Calculated properties

At the r²SCAN+rVV10 level, Ge3La8SSe4 [R-3m, no. 166] shows a reflectance at 450 nm of 30 %, a reflectance at 550 nm of 29 %, a reflectance at 633 nm of 31 % and a reflectance at 650 nm of 31 %.
At the r²SCAN level, CIn2NNb4 [P-3m1, no. 164] shows a reflectance at 450 nm of 50 %, a reflectance at 550 nm of 47 %, a reflectance at 633 nm of 48 % and a reflectance at 650 nm of 48 %.
According to r²SCAN, cubic Laves phase Mo2Zr has a reflectance at 450 nm of 63 %, a reflectance at 550 nm of 65 %, a reflectance at 633 nm of 64 % and a reflectance at 650 nm of 64 %.
According to r²SCAN+rVV10, Ge3STe4Y8 [R-3m, no. 166] has a reflectance at 450 nm of 33 %, a reflectance at 550 nm of 33 %, a reflectance at 633 nm of 37 % and a reflectance at 650 nm of 37 %.